DFT results

crystal & symmetry & system & functional & result \\
\hline
CdHg5S6 (cadmium mercury sulfide) & Pm, #6 & under biaxial strain of -1.5% in the (001) plane & DFT-PBE & a-axis lattice constant 7.211 Å; unit-cell parameter b 4.169 Å; unit-cell parameter c 10.49 Å; ρ 6.886 g cm⁻³; average nearest-neighbor distance 2.569 Å; minimum first-shell coordination distance d_min of Hg 2.574 Å \\
tetragonal rutile VO2 & - & - & DFT-r2SCAN & average DOS within approximately ±0.2 eV of the Fermi level 0.454 states/eV per atom; DOS spin polarization near EF 100 % \\